At the r²SCAN level, SnIn6Mg2 (space group P-1, #2) shows a net magnetic moment μ of 0.00 μ_B/atom.
According to r2SCAN+rVV10, the (110) surface of Cd2SeS (space group I-42d) has an IP of 6.13 eV.